Simulation summary

PBEsol on HSE06 geometries gives a Si dangling bond (backed by two O and one Si) (charge 0; spin moment 1 μB; 1.4 Å into the amorphous SiO2 from the interface; nearest its centre are Si at 0.0 Å, O at 1.6 Å and O at 1.7 Å) in a stack of Si(111) with an overlayer of SiO$_2$ (remark: atoms' shifts narrowly missed their lab check; one small model of the interface) an initial-state Si 2p binding-energy shift caused by the defect (one atom 3.9 Å from the defect's centre) of 0.00 eV and an initial-state O 1s binding-energy shift caused by the defect (one atom 4.0 Å from the defect's centre) of 0.00 eV. PBEsol on HSE06 geometries predicts that an O vacancy with added H (charge +3; 1.4 Å into the amorphous SiO2 from the interface; nearest its centre are H at 0.0 Å, O at 1.0 Å and O at 1.8 Å) in a stack of orthorhombic Hf0.5Zr0.5O2(100) on amorphous SiO2 (remark: atoms' shifts narrowly missed their lab check; one small model of the interface; the alloy is an ordered stand-in; includes a wider rearrangement of the stack; atoms move off their sites; the passivant doesn't stay bonded at the defect) has an initial-state Si 2p binding-energy shift caused by the defect (one atom 2.7 Å from the defect's centre) of 1.04 eV, an initial-state Hf 4f binding-energy shift caused by the defect (one atom 2.8 Å from the defect's centre) of 1.31 eV, an initial-state Si 2p binding-energy shift caused by the defect (one atom 2.9 Å from the defect's centre) of 0.62 eV, an initial-state O 1s binding-energy shift caused by the defect (one atom 3.0 Å from the defect's centre) of 1.67 eV, an initial-state O 1s binding-energy shift caused by the defect (one atom 3.2 Å from the defect's centre, the lower in value of 2 sorts there) of 0.66 eV and an initial-state O 1s binding-energy shift caused by the defect (one atom 3.2 Å from the defect's centre, the higher in value of 2 sorts there) of 0.99 eV. PBEsol on HSE06 geometries predicts that a Si vacancy (charge -1; spin moment 1 μB; 9.3 Å into the Si from the interface; nearest its centre are Si at 0.9 Å, Si at 2.1 Å and Si at 2.2 Å) in a stack of Si(001) with an overlayer of Si$_3$N$_4$ (remark: atoms' shifts narrowly missed their lab check; one small model of the interface) has an initial-state Si 2p binding-energy shift caused by the defect (one atom 4.2 Å from the defect's centre) of -0.21 eV. PBEsol on HSE06 geometries gives interstitial H (charge +1; 1.2 Å into the amorphous SiO2 from the interface; nearest its centre are H at 0.0 Å, O at 1.0 Å and Si at 2.3 Å) in a stack of SiO2 on Si0.75Ge0.25(110) strained to Si (remark: atoms' shifts narrowly missed their lab check; one small model of the interface) an initial-state Si 2p binding-energy shift caused by the defect (one atom 3.7 Å from the defect's centre) of 0.47 eV. PBEsol on HSE06 geometries predicts that a Si vacancy (charge +1; spin moment 1 μB; 0.7 Å into the 4H-SiC from the interface; nearest its centre are C at 0.4 Å, O at 1.4 Å and C at 1.6 Å) in a stack of SiO2 on 4H-SiC(11-20) (remark: atoms' shifts narrowly missed their lab check; one small model of the interface; includes a wider rearrangement of the stack; atoms move off their sites) has an initial-state Si 2p binding-energy shift caused by the defect (one atom 3.0 Å from the defect's centre, the 4th highest in value of 4 sorts there) of 0.25 eV, an initial-state Si 2p binding-energy shift caused by the defect (one atom 3.0 Å from the defect's centre, the 3rd highest in value of 4 sorts there) of 0.34 eV, an initial-state Si 2p binding-energy shift caused by the defect (one atom 3.0 Å from the defect's centre, the 2nd highest in value of 4 sorts there) of 0.41 eV, an initial-state Si 2p binding-energy shift caused by the defect (one atom 3.0 Å from the defect's centre, the highest in value of 4 sorts there) of 0.66 eV, an initial-state O 1s binding-energy shift caused by the defect (one atom 3.0 Å from the defect's centre) of 2.70 eV and an initial-state C 1s binding-energy shift caused by the defect (one atom 3.1 Å from the defect's centre) of 0.15 eV.